When the S_As–N_As center in GaAs (charge state +1) is calculated with r2SCAN (remark: such values missed their lab check; one k-point can split like atoms by about 0.3 eV), the initial-state As 3d core-level shift (CLS) in binding energy vs. pristine bulk, mean over 2 atoms 3.3 Å from the defect centre is 0.27 eV, the initial-state As 3d core-level shift (CLS) in binding energy vs. pristine bulk, mean over 2 atoms 3.4 Å from the defect centre is 0.31 eV, the initial-state As 3d core-level shift (CLS) in binding energy vs. pristine bulk, mean over 2 atoms 4.4 Å from the defect centre is 0.18 eV and the defect-induced change in the 3d binding energy of one arsenic atom 5.2 Å from the center of the defect (initial-state model, relative to the perfect crystal) is 0.16 eV.
We ran r2SCAN on the Sc_Al defect in AlAs (charge state 0) (remark: such values missed their lab check; one k-point can split like atoms by about 0.3 eV) and found that its initial-state As 3d core-level shift (CLS) in binding energy vs. pristine bulk, mean over 4 atoms 2.6 Å from the defect centre is -0.24 eV and its initial-state As 3d core-level shift (CLS) in binding energy vs. pristine bulk, mean over 4 atoms 4.7 Å from the defect centre is 0.02 eV.